Computed values

[ωB97M-V/C-PCM//B3LYP-D4] Si–N bond rupture upon H₃PO₄ attack on the silicon nitride model compound Si(NH₂)₃-NH₂ in aqueous media, 3 further explicit waters, etchant at 1 mol/L, associative path (remark: this method missed its lab check; ωB97M-V's Si-N barriers are far below those from measured etch rates): maximum Gibbs energy rise from the reactants or any minimum to a later transition state at 25 °C = 52.5 kJ/mol, log10 of the Eyring rate constant per bond (s⁻¹) at 25 °C and 1 M etchant = 3.6
[ωB97M-V/SMD//B3LYP-D4] aqueous-phase rupture of the Sn–O linkage by HCl in a tin-oxo photoresist modeled as the cluster Sn(CH₃)(OH)₂-OSn(OH)₂CH₃, 3 further explicit waters, etchant at 1 mol/L, its parts already together, a path on which the metal first binds the new group (remark: this method missed its lab check; the metal has fewer neighbors than in many solids, so may react far more easily than its film; the metal may hold too few waters; ωB97M-V's barriers on metals are below measured ones; forms with a further bridge, which can be much lower, were left out): maximum Gibbs energy rise from the reactants or any minimum to a later transition state at 25 °C = 32.0 kJ/mol, per-bond log10 TST rate (rate in s⁻¹) for 1 M preassociated etchant at T = 25 °C = 7.2
[ωB97M-V/SMD//B3LYP-D4] solution-phase Si-Si bond oxidation of Si(OH)₃-SiH₃ (Si cluster model, oxidizer: H₂O₂, solvent: water), 4 further explicit waters, etchant at 1 mol/L, an alternative to the lowest path found, multistep oxidation (remark: this method missed its lab check): maximum Gibbs energy rise from the reactants or any minimum to a later transition state at 25 °C = 99.0 kJ/mol
[r2SCAN-D4/SMD//B3LYP-D4] silicon–carbon bond scission by the OH⁻ ion in water for SiC or SiCO modeled as the cluster Si(OH)₃-CH₂SiH₃, 1 further explicit water, etchant at 1 mol/L, associative path (remark: this method missed its lab check; with so few waters the separated reactants lie too high, so the etchant seems too reactive): maximum Gibbs energy rise from the reactants or any minimum to a later transition state at 25 °C = 90.5 kJ/mol, log10 of the Eyring rate constant per bond (s⁻¹) at 25 °C and 1 M etchant = -3.1
[PBE0-D3(BJ)/SMD//B3LYP-D4] aqueous cleavage of the Si-O bond of Si(OH)2-O in the ring Si(OH)2O(Si(OH)2O) (a cluster model of strained SiO2) by water (helped by H3PO4), 3 further explicit waters, etchant at 1 mol/L, associative path (remark: this method missed its lab check): maximum Gibbs energy rise from the reactants or any minimum to a later transition state at 25 °C = 23.9 kJ/mol, log10 of the Eyring rate constant per bond (s⁻¹) at 25 °C and 1 M etchant = 8.6
[ωB97M-V/C-PCM//B3LYP-D4] the aqueous cleavage of the Si-N bond of Si(NH2)3-N(SiH3)2 (a cluster model of silicon nitride) by HCl, 3 further explicit waters, etchant at 1 mol/L, its parts already together, direct path with no adduct (remark: this method missed its lab check; probably overstates the barrier, as another protonated group would leave first; ωB97M-V's Si-N barriers are far below those from measured etch rates): overall free-energy barrier ΔG‡ (25 °C, largest climb from the reactants or any earlier minimum, even an off-pathway one) = 175.0 kJ/mol, per-bond log10 TST rate (rate in s⁻¹) for 1 M preassociated etchant at T = 25 °C = -17.9
[ωB97M-V/C-PCM//B3LYP-D4] aqueous cleavage of the Hf-O bond of Hf(OH)3-OZr(OH)3 (a cluster model of doped or mixed HfO2) by HF with H3O⁺, 3 further explicit waters, etchant at 1 mol/L, its parts already together, a path on which the metal first binds the new group (remark: this method missed its lab check; another path, with a much lower barrier, may be taken instead; the metal has fewer neighbors than in many solids, so may react far more easily than its film; the metal may hold too few waters; ωB97M-V's barriers on metals are below measured ones; forms with a further bridge, which can be much lower, were left out): maximum Gibbs energy rise from the reactants or any minimum to a later transition state at 25 °C = 89.4 kJ/mol, per-bond log10 TST rate (rate in s⁻¹) for 1 M preassociated etchant at T = 25 °C = -2.9
[LC-ωPBE-D3(BJ)/SMD//B3LYP-D4] breaking of the Si-C bond in a cluster model of SiC or SiCO, Si(OH)₃-CH₂CH₂SiH₃, by H2O in the aqueous phase, 3 further explicit waters, in pure water, direct path with no adduct (remark: this method missed its lab check): maximum Gibbs energy rise from the reactants or any minimum to a later transition state at 25 °C = 202.4 kJ/mol, per-bond log10 TST rate (rate in s⁻¹) in water alone at T = 25 °C = -22.7
[PBE0-D3(BJ)/SMD//B3LYP-D4] F⁻ attack on a GeH₃-SnH₃ cluster representing GeSn with Ge–Sn bond rupture in aqueous medium, 3 further explicit waters, etchant at 1 mol/L, direct path with no adduct (remark: this method missed its lab check): maximum Gibbs energy rise from the reactants or any minimum to a later transition state at 25 °C = 146.1 kJ/mol, log10 of the Eyring rate constant per bond (s⁻¹) at 25 °C and 1 M etchant = -12.8
[DLPNO-CCSD(T)/CBS//B3LYP-D4 plus ωB97M-V/SMD solvation] F⁻ attack on a Si(OH)₂F-OSi(OH)₃ cluster representing SiO₂ with Si–O bond rupture in aqueous medium, 3 further explicit waters, etchant at 1 mol/L, associative path (remark: this method missed its lab check): maximum Gibbs energy rise from the reactants or any minimum to a later transition state at 25 °C = 65.5 kJ/mol, log10 of the Eyring rate constant per bond (s⁻¹) at 25 °C and 1 M etchant = 1.3
[LC-ωPBE-D3(BJ)/SMD//B3LYP-D4] breaking of the Si–N bond of Si(OH)₂-NH by a water molecule with the aid of H₃PO₄ in aqueous medium (silicon nitride modeled as the ring cluster Si(OH)₂NH(SiH₂NH)₂), 3 further explicit waters, etchant at 1 mol/L, a second alternative to the lowest path found, associative path (remark: this method missed its lab check; ωB97M-V's Si-N barriers are far below those from measured etch rates): maximum Gibbs energy rise from the reactants or any minimum to a later transition state at 25 °C = 47.8 kJ/mol
[PBE0-D3(BJ)/SMD//B3LYP-D4] the aqueous cleavage of the Ga-O bond of Ga(OH)F(H2O)-OGa(OH)2(H2O) (a cluster model of Ga2O3) by HF with H3O⁺, 3 further explicit waters, etchant at 1 mol/L, its parts already together, an alternative to the lowest path found, a path on which the metal first binds the new group (remark: this method missed its lab check; the metal has fewer neighbors than in many solids, so may react far more easily than its film; the metal may hold too few waters; ωB97M-V's barriers on metals are below measured ones; forms with a further bridge, which can be much lower, were left out): maximum Gibbs energy rise from the reactants or any minimum to a later transition state at 25 °C = 45.2 kJ/mol
[DLPNO-CCSD(T)/CBS//B3LYP-D4 plus ωB97M-V/SMD solvation] reaction of the F⁻ anion with the silicon nitride model compound SiF₃-NHSiH₃ to break the Si–N bond under aqueous conditions, 1 further explicit water, etchant at 1 mol/L, an alternative to the lowest path found, associative path (remark: this method missed its lab check; with so few waters the separated reactants lie too high, so the etchant seems too reactive; ωB97M-V's Si-N barriers are far below those from measured etch rates): maximum Gibbs energy rise from the reactants or any minimum to a later transition state at 25 °C = 88.3 kJ/mol
[r2SCAN-D4/SMD//B3LYP-D4] the aqueous cleavage of the Si-O bond of Si(OH)-O at a corner of the prism Si6O9, on the edge between its two triangles, whose other corners bear H (a cluster model of SiO2) by HF with H3O⁺, 3 further explicit waters, etchant at 1 mol/L, its parts already together, a second alternative to the lowest path found, associative path (remark: this method missed its lab check): maximum Gibbs energy rise from the reactants or any minimum to a later transition state at 25 °C = 70.3 kJ/mol
[r2SCAN-D4/SMD//B3LYP-D4] Si-Cl cleavage by OH⁻(aq) in SiCl₂(OH)-Cl, 3 further explicit waters, etchant at 1 mol/L, an alternative to the lowest path found, direct path with no adduct (remark: this method missed its lab check): maximum Gibbs energy rise from the reactants or any minimum to a later transition state at 25 °C = 67.4 kJ/mol
[ωB97M-V/C-PCM//B3LYP-D4] Si–N bond rupture upon H₃PO₄ attack on the silicon nitride model compound Si(OH)₃-NH₂ in aqueous media, 3 further explicit waters, etchant at 1 mol/L, associative path (remark: this method missed its lab check; ωB97M-V's Si-N barriers are far below those from measured etch rates): maximum Gibbs energy rise from the reactants or any minimum to a later transition state at 25 °C = 20.9 kJ/mol, log10 of the Eyring rate constant per bond (s⁻¹) at 25 °C and 1 M etchant = 9.1